First-principles data

crystal, symmetry, system, functional, result
Pb₃Si₃Sn₂, Amm2, -1.5% (001) biaxial strain, r2SCAN meta-GGA, "energy relative to the unstrained cell 3.271 meV/atom; mean in-plane stress, positive in tension -1.131 GPa"
Au₄Ge₃SiY₄, Cm, +2.4% (010) biaxial strain, MACE-MPA-0 (machine-learned potential), "energy relative to the unstrained cell 10.07 meV/atom; mean in-plane stress, positive in tension 3.072 GPa"
chalcopyrite AgGaSe₂, -, shear strain of +3.38% between the [001] and [110] directions, vdW-DF3-opt1, energy relative to the unstrained cell 1.619 meV/atom; shear stress 0.667 GPa
Ga4SbBi3, R3m, +3.38% shear strain between [1-100] and [0001], PET-OMat-S (machine-learned potential), energy relative to the unstrained cell 2.092 meV/atom; shear stress 0.617 GPa
As₇B₃Ga₄, R3m, -2% (0001) biaxial strain, PET-OMAD-S+D3(BJ) (machine-learned potential), "energy relative to the unstrained cell 8.298 meV/atom; mean in-plane stress, positive in tension -3.755 GPa"
α-GeTe, R3m, shear strain of +1.5% between the [11̄00] and [112̄0] directions, DFT (PBEsol), energy relative to the unstrained cell 0.800 meV/atom; shear stress 0.651 GPa
C₈CrTa₄WZr₂, P1̄, +3% (001) biaxial strain, MACE-MPA-0 (machine-learned potential), "energy relative to the unstrained cell 37.64 meV/atom; mean in-plane stress, positive in tension 17.12 GPa"
Ga4AlN2As3, R3m, +2% biaxial strain in the (0001) plane, PET-MAD-S 1.6 (machine-learned potential), "energy relative to the unstrained cell 7.984 meV/atom; mean in-plane stress, positive in tension 3.536 GPa"
Ca₂N₃PSnTi, Pm, "biaxially strained by +2.4% in the (001) plane, cell otherwise fixed", DFT (PBEsol), "energy relative to the unstrained cell 12.55 meV/atom; mean in-plane stress, positive in tension 5.578 GPa"
ordered Hf₀.₅Zr₀.₅O₂, P4̄m2, "biaxially strained by +2.4% in the (001) plane, cell otherwise fixed", DFT (PBEsol), "energy relative to the unstrained cell 22.33 meV/atom; mean in-plane stress, positive in tension 13.45 GPa"
MgSSeZn, R3m, +2% (101̄0) biaxial strain, DFT (PBEsol), "energy relative to the unstrained cell 5.085 meV/atom; mean in-plane stress, positive in tension 1.867 GPa"
BaGe₂Mn₂, I4/mmm, -1% (001) biaxial strain, DFT (PBEsol), "energy relative to the unstrained cell 1.166 meV/atom; mean in-plane stress, positive in tension -0.942 GPa"
Ga₃Mn₂, P3̄m1, -1.2% (0001) biaxial strain, DFT (PBEsol), "energy relative to the unstrained cell 4.302 meV/atom; mean in-plane stress, positive in tension -4.079 GPa"
D019 Ti3Sn, P63/mmc, +1.5% uniaxial strain along [0001], DFT (PBEsol), "energy relative to the unstrained cell 1.825 meV/atom; uniaxial stress, positive in tension 2.872 GPa"
Cd₃Hg₂Te₆Zn, Cm, +3% (001) biaxial strain, Stillinger-Weber (force field), "energy relative to the unstrained cell 13.59 meV/atom; mean in-plane stress, positive in tension 2.163 GPa"
Cu₂HgSeSiTe₃, Cm, +1% (100) biaxial strain, MACE-MPA-0 (machine-learned potential), "energy relative to the unstrained cell 1.560 meV/atom; mean in-plane stress, positive in tension 0.892 GPa"